Calculated properties

Cs2H17 (P3) | HSE06 hybrid DFT | calculated band gap 3.7 eV
AlVO3 (R3c) | r2SCAN+U | formation energy -2.9 eV per atom
beta-BaZn₂As₂ (I4/mmm) | r2SCAN meta-GGA | net magnetic moment 0.0 μB per atom
SbPO₂Cl₆ (C2/m) | HSE06 hybrid DFT | calculated least direct gap 3.81 eV
ordered Rb₀.₂₅Li₀.₇₅Br (Cmc2₁) | r2SCAN+rVV10 | volume 28 Å³ per atom
Tl₂HgTe₂ (P2₁/c) | r2SCAN+rVV10 | volume 35 Å³ per atom
Cs₂SiTe₃ (C2/m) | DFT (PBE) | density 3.76 g/cm³ | energy above competing phases 57 meV/atom | cohesive energy 2.86 eV/atom
La2VMoO6 (P21/c) | r2SCAN+U+rVV10 | calculated band gap 1.3 eV
Li₃Eu₂Bi (R-3m) | the learned potential PET-OMATPES, at its own relaxed structure and not DFT's | volume, as a learned potential alone relaxes it 26.98 Å³ per atom | formation energy, as a learned potential alone relaxes it -0.390 eV per atom | energy above rivals, as a learned potential alone relaxes it 108 meV per atom
BiFeO₄ (P2/c) | r2SCAN meta-GGA | density 7.73 g/cm³ | energy above competing phases 55 meV/atom | cohesive energy 4.25 eV/atom | states at Fermi level 0.02 per eV per atom
PdIF (Pc) | HSE06 hybrid DFT | calculated band gap 1.2 eV
Cs₂NaSb₃ (C2) | r2SCAN meta-GGA | calculated least direct gap 1.24 eV
Ba₃P₁₄ (C2) | r2SCAN+rVV10 | density 3.19 g/cm³ | energy above competing phases 26 meV/atom | cohesive energy 3.91 eV/atom
beta-Ba₂TiO₄(100) surface | r2SCAN meta-GGA | surface energy 0.7 J/m²
LiMn₂RhN (P4/mmm) | r2SCAN meta-GGA | net magnetic moment 0.0 μB per atom
KAuBr₂ (I4/mcm) | r2SCAN+rVV10 | bulk modulus 17 GPa
FeCrCl₄ (P2₁2₁2) | r2SCAN+U+rVV10 | volume 21 Å³ per atom
Cr₂CoC (Pnma) | DFT (PBE) | volume 9 Å³ per atom
ScTiNi2 (Fm-3m) | r2SCAN meta-GGA | density 6.05 g/cm³ | energy above competing phases 83 meV/atom | cohesive energy 4.87 eV/atom | states at Fermi level 0.92 per eV per atom
Ba₆Cr₅SiO₁₆ (R3) | r2SCAN+U | calculated band gap 1.4 eV
SrAl₂Se₄ (I422) | r2SCAN+rVV10 | net magnetic moment 0.0 μB per atom
CrAs₃O₆ (Aem2) | r2SCAN+U | formation energy -1.5 eV per atom
half-Heusler LuAuSn | DFT (PBE) | density 11.03 g/cm³ | energy above competing phases -117 meV/atom | cohesive energy 4.25 eV/atom | states at Fermi level 0.07 per eV per atom
Bi₂TiO₅ (I4mm) | HSE06 hybrid DFT | calculated band gap 2.9 eV